O vacancy decorated with 2 F near the interface of amorphous SiO2 on amorphous InGaZnO4 (model no. 2), a-SiO2 side of interface 2, d = 5.7 Å by hybrid DFT (HSE06) (remark: one site in one model; not checked against measurements) → energy gained by binding 2 separate interstitial F atoms from 5.4 Å into a-SiO2 (positive if bound), E_F at the top of the a-InGaZnO4 valence band 3.86 eV, E_bind (>0 if bound) with respect to 2 separate F_i at 5.4 Å inside a-SiO2, E_F at the a-InGaZnO4 mid-gap 6.48 eV, F binding energy, positive when bound, referenced to 2 separate F_i 5.4 Å into a-SiO2, E_F at the CBM of a-InGaZnO4 7.79 eV